First-principles data

Within PBE, Al2GaSb3 in P3m1 is found to have a theoretical max. energy gap near E_F of 0.371 eV and a theoretical energy gap between occupied and unoccupied states of 0.371 eV.
Within revPBE, ZrHfGe2O8 in I-4 is found to have an E_f of -2.45 eV atom⁻¹.
Sn2Zn2AsP3 in C2 was studied in r²SCAN, where its mean bond length at the As site for 4-fold coordination equals 2.533 Å and its mean bond length at the P site for 4-fold coordination equals 2.455 Å.
the AlGa2AsSb2 (11-20) surface in P3m1 (d_slab = 6.4 Å) was studied in PBEsol, where its valence band maximum below the vacuum level equals 4.86 eV.
Within PET-MAD-S 1.6 (machine-learned potential), Re2YSiC in Cmcm is found to have a V/N of 15.5 Å³/atom.
Within PBEsol, AuCu3-type In3Y in Pm-3m (remark: doubtful) is found to have an average band velocity magnitude at E_F of 6.402 10⁵ m/s.
When bulk Al2S3 (wurtzite) is measured, the band gap is 4.1 eV (298 K). The (0001) surface of Al2S3 in R-3c (10.9 Å film) was studied in PBE0@PBE, where its theoretical band gap E_g equals 2.94 eV.
Measurements on bulk TiO2 (anatase, I41/amd) find a smallest direct gap of 3.5 eV. the TiO2 (010) surface in Pnma (d_slab = 7.5 Å) was studied in HSE06, where its theoretical lowest direct bandgap equals 4.855 eV.
A sheet of SnHfS4 in C2/m (1 monolayer) was studied in MACE-MPA-0 (machine-learned potential) (remark: doubtful: it includes the strain energy of another functional's geometry), where its E_f equals -0.93 eV atom⁻¹.
In the lab, IrO2 (P42/mnm) shows a formation enthalpy of -57.7 kcal/mol (TiO2 type, 298 K). Within SevenNet-0 (machine-learned potential), IrO2 in P42/mnm is found to have an E_f of -0.79 eV atom⁻¹.
Within PET-OMat-S (machine-learned potential), the Pb3S2Se (11-20) surface in P-3m1 (d_slab = 6.3 Å) is found to have a surface energy per unit area of 0.53 J/m^2.
Within PBE, the beta-Si3N4 (0001) surface in P63/m (d_slab = 4.4 Å) is found to have a valence band maximum below the vacuum level of 5.86 eV.